Calculated properties

At the r2SCAN ΔSCF on r2SCAN+rVV10 geometries level, a Hf atom (in Cl3Hf; bonded to 3 Cl, and to N and 2 O of the surface) of the adsorbed product of the step N-H* + HfCl4 → N-HfCl3* + HCl on amine-functionalized monoclinic HfO2(001) bearing 3.8 bridging NH2 and 3.8 bridging OH groups per square nanometer (surface concentration Γ = 0.95 nm⁻²) (remark: not checked against measurements; the surface is metastable, as it has a lower form; the product may have lower forms; less sure for a transition metal in a compound) shows a Hf 4f7/2 binding energy shift relative to Hf bonded to 4 Cl in gas-phase HfCl4 of -3.31 eV, an initial-state part of BE(Hf 4f7/2) − BE(4f7/2 of Hf bonded to 4 Cl in HfCl4 gas) of -2.09 eV and a final-state relaxation contribution to the Hf 4f7/2 chemical shift from hafnium bonded to 4 chlorine atoms in the free HfCl4 molecule of -1.22 eV.
According to ωB97M-V//r2SCAN+rVV10, the reaction C10H23OSi* + H* → C10H24OSi at a full inhibitor layer of (dimethylamino)dimethyl(octyl)silane (bound by SiMe2(nOct)(NMe2) + H* → SiC10H23* + C2H7N; 0.7 per nm²) on methylated amorphous SiO2 (a model of SiOCH), with 2.8 Si-CH3 and 1.4 OH per nm² (1.45 nm² cell) (remark: r2SCAN+rVV10 missed its lab check on layers' densities and losses; crowded by its periodic images; from a constrained structure, not a true saddle; one patch of a glass that a learned potential made; the products lie above the transition state; the saddle may be that of another motion; the slab may have a lower form) has an activation barrier of 5.65 eV.